DFT results

(210)-oriented rutile niobium dioxide surface [No. 136] by r2SCAN -> surface energy per unit area 1.21 J m⁻²
(111)-oriented La<sub>3</sub>Ni<sub>3</sub>Si<sub>7</sub> surface [No. 38], spin polarization neglected by r2SCAN -> surface energy per unit area 1.34 J m⁻²